Calculated properties

## KAuO2 in C2/m
r2SCAN meta-GGA results
remark: doubtful: two programs disagree under PBEsol
refractive index at 193 nm: 1.913

## AuLiO2 in C2/m, monoclinic
DFT (PBEsol) results
refractive index at 193 nm: 1.750
extinction coefficient at 193 nm: 1.663
direction-averaged n(0): 2.430